Simulation summary

- SrCu4TiO(PO4)4 [P4212]: r2SCAN+U V_zz at the Sr nucleus 5.44 ×10²¹ V/m², η of the EFG at Sr 0.65, absolute value of eQV_zz/h at the strontium nucleus 40.1 MHz, highest NQR transition frequency for Sr 6.45 MHz, V_zz at the Cu nucleus -13.4 ×10²¹ V/m², η of the EFG at Cu 0.04
- RbMnPuCl6 [P-31c]: r2SCAN+U V_zz at the Rb nucleus -1.56 ×10²¹ V/m², η of the EFG at Rb 0.14, absolute value of eQV_zz/h at the rubidium nucleus 5.05 MHz, highest NQR transition frequency for Rb 2.53 MHz, V_zz at the Mn nucleus -0.23 ×10²¹ V/m², η of the EFG at Mn 0.76
- Zr6RuZn5 [Cmmm]: r2SCAN V_zz at the Ru nucleus 1.70 ×10²¹ V/m², η of the EFG at Ru 0.42, absolute value of eQV_zz/h at the ruthenium nucleus 18.9 MHz, highest NQR transition frequency for Ru 5.50 MHz
- Y2Ag3ScTe6 [C2/m]: r2SCAN+rVV10 V_zz at the Y nucleus -1.30 ×10²¹ V/m², η of the EFG at Y 0.06, V_zz at the Sc nucleus 0.91 ×10²¹ V/m², η of the EFG at Sc 0.07, absolute value of eQV_zz/h at the scandium nucleus 4.82 MHz, highest NQR transition frequency for Sc 1.03 MHz